- ZnS0.625Te0.375/Ge on Ge(110): HSE06 + SOC valence-band offset (ZnS0.625Te0.375 minus Ge) -1.121 eV, calculated E_g(ZnS0.625Te0.375) 1.989 eV, calculated E_g(Ge) 0.716 eV
- Si (111) contacted by PdSi, with Y segregated at the interface: r²SCAN with HSE06 band edges (remark: this method failed its lab check) n-type barrier height 0.67 eV, p-type barrier height 0.45 eV
- crystalline Ti3MoN4 on amorphous HfO2 with 4.5 O/nm² between them: r2SCAN (remark: a learned potential made the glass) Φ_m,vac (separated metal slab) 6.268 eV
- GaAs0.3125P0.6875/In0.375Al0.625As0.4375P0.5625 on GaAs(001): HSE06 + SOC conduction-band offset (In0.375Al0.625As0.4375P0.5625 minus GaAs0.3125P0.6875) -0.007 eV, valence-band offset (GaAs0.3125P0.6875 minus In0.375Al0.625As0.4375P0.5625) 0.350 eV, calculated E_g(GaAs0.3125P0.6875) 1.656 eV, calculated E_g(In0.375Al0.625As0.4375P0.5625) 1.999 eV
- rock-salt NdSb (100)/rhombohedral Bi (01-15) interface: r²SCAN+rVV10 work of separation W_sep 0.51 J/m^2, smallest cross-interface atomic separation 3.21 angstrom, work function difference (NdSb minus Bi) 0.02 eV
- amorphous B0.8La0.2O1.5/4H-SiC gate stack: r2SCAN (remark: a learned potential made the glass) insulator mass density ρ 3.041 g cm⁻³, gate dielectric optical permittivity ε_opt 2.579
- In on CdS(0001): r2SCAN interfacial energy γ -0.13 J/m^2
- Ga2AsP (001) contacted by RuAl: r²SCAN with HSE06 band edges (remark: this method failed a lab check: a barrier's change between two contacts on one III–V crystal; this method failed a lab check: a barrier's change between two nitrides or other such compounds on Si or Ge) n-type barrier height 1.24 eV, p-type barrier height 0.57 eV